Computed values

## CdI2-type silicon disulfide
rMS-RPBEl results
direction-averaged hole mass mh (harmonic mean): 0.501 mₑ

## CaMg5Sc4 (space group P4/mmm), La-for-Sc substitution (La_Sc) (next to 8 Mg and 6 Sc), 1 out of 16
HSE06 results
energy of substitution: 0.04 eV